First-principles data

Task: estimate the r²SCAN+rVV10 result for W2STeSe2 in Cm.
Answer: reciprocal of the direction-averaged inverse hole effective mass 0.897 m_e, highest Gamma-point phonon wavenumber of the calculated cell 406.5 cm^-1 and alloy formation enthalpy from the P3m1 parent compounds W2STe3 and W2SSe3 7.948 meV atom⁻¹

Experiment gives ScAlO3 (perovskite, Pnma) a shear modulus of 140 GPa (isotropic aggregate).
Task: estimate the DFT (PBEsol) result for ScAlO3 in R3c.
Answer: reciprocal of the direction-averaged inverse hole effective mass 1.088 m_e, G_Hill 103.4 GPa, Hill-averaged Young's modulus 262.6 GPa, elastic stiffness c11 383.6 GPa and elastic stiffness c12 178.1 GPa

Q: What does r2SCAN meta-GGA give for Sc6InGaN8 in R3m?
A: The reciprocal of the direction-averaged inverse hole effective mass is 0.694 m_e.

Q: What does WC give for Cs2HgGeSe4 in I-42m?
A: The reciprocal of the direction-averaged inverse hole effective mass is 0.608 m_e.

Task: estimate the rev-vdW-DF2 result for Ba2Ag5BiSe6 in C2/m.
Answer: reciprocal of the direction-averaged inverse hole effective mass 0.768 m_e

Q: What does r2SCAN meta-GGA give for CdCoSnSe4 in I-4 (remark: not the ground state)?
A: The reciprocal of the direction-averaged inverse hole effective mass is 0.334 m_e and the highest spin magnetic moment among all atomic sites is 2.407 μ_B.

Task: estimate the rVV10 result for Ca3BiBrCl2 in P4/mmm.
Answer: reciprocal of the direction-averaged inverse hole effective mass 0.306 m_e, G_Hill 20.39 GPa, Hill-averaged Young's modulus 50.62 GPa, elastic stiffness c11 76.39 GPa and elastic stiffness c12 9.49 GPa

Task: estimate the r2SCAN meta-GGA result for CsPdCl3 in C2/m.
Answer: reciprocal of the direction-averaged inverse hole effective mass 2.949 m_e

Task: estimate the DFT (PBEsol) result for Ag2SiTe3 in P21/c (remark: doubtful).
Answer: reciprocal of the direction-averaged inverse hole effective mass 0.569 m_e

Q: What does DFT (PBEsol) give for Na2InGaS4 in I-4?
A: The reciprocal of the direction-averaged inverse hole effective mass is 0.636 m_e, the G_Hill is 10.52 GPa, the Hill-averaged Young's modulus is 28.44 GPa, the elastic stiffness c11 is 67.41 GPa and the elastic stiffness c12 is 28.52 GPa.

Q: What does DFT (PBEsol) give for SrZn2Cl2F4 in Cm (remark: doubtful)?
A: The reciprocal of the direction-averaged inverse hole effective mass is 2.197 m_e.

Q: What does r2SCAN meta-GGA give for NaPSe2 in R3m?
A: The reciprocal of the direction-averaged inverse hole effective mass is 0.596 m_e.